BiRbS₃Zn (P2₁/m) by r2SCAN+rVV10 shifted to the HSE06 gap => index of refraction at 589 nm for light polarized 22° from the c-axis 2.41, refractive index at 589 nm for light polarized at 37° to a 2.69, refractive index n along [010] at λ = 589 nm 2.74
Cl₂SSn₂ (P2₁/m) by r2SCAN+rVV10 shifted to the HSE06 gap => refractive index at 589 nm for light polarized at 16° to a 2.54, index of refraction at 589 nm for light polarized 40° from the c-axis 2.69, refractive index n along [010] at λ = 589 nm 2.71